HSE06 hybrid DFT run on ruthenium diboride (RuB2), (100) surface slab, thickness ~10 Å, Fe replacing the outermost Ru atoms finished: work function = 4.98 eV
HSE06 hybrid DFT run on MnFeCo2 in I-4m2, Ni-on-Co substitution (site 2 of 2), 10% Ni doping (remark: doubtful: the cell isn't fully relaxed) finished: density of states within about 0.4 eV of the Fermi level = 0.199 states/eV per atom, spin polarisation near the Fermi level = 15.36 %, net spin moment of the cell = 54.01 μB, largest spin moment on one atom = 4.068 μB
r2SCAN meta-GGA run on Y2LuScO6 in P-6m2, Cl-on-O substitution (next to 3 Lu), 1 out of 18 finished: lattice constant a = 3.704 Å, lattice constant c = 12.21 Å, mean distance from the doped site to its 3 nearest neighbours = 2.410 Å, change in volume per atom = 3.154 %
DFT (PBEsol) run on MnAlSi in I4mm, (110) facet, thickness t = 8.5 Å finished: surface energy = 2.05 J/m2
r2SCAN meta-GGA run on BaPdSiGe2 in I4mm finished: lattice constant a = 4.543 Å, lattice constant c = 10.21 Å
HSE06 hybrid DFT run on Nb6MoCr in I4/mmm, (100) facet, thickness t = 9.0 Å (remark: doubtful: the cells may be in different spin or electronic states, so their differences needn't come from the stated change) finished: work function = 4.54 eV
MACE-MPA-0 (machine-learned potential) run on ZrHgS2 in C2/c (remark: doubtful) finished: shear modulus (Hill average) = 15.19 GPa, Young's modulus (Hill average) = 38.65 GPa, Poisson's ratio (Hill average) = 0.272, longitudinal speed of sound in a polycrystal = 2.997 km/s, transverse speed of sound in a polycrystal = 1.676 km/s, elastic Debye temperature = 184.4 K
r2SCAN meta-GGA run on Co10InRh3Ni2 in Pm finished: net magnetic moment = 1.38 μB/atom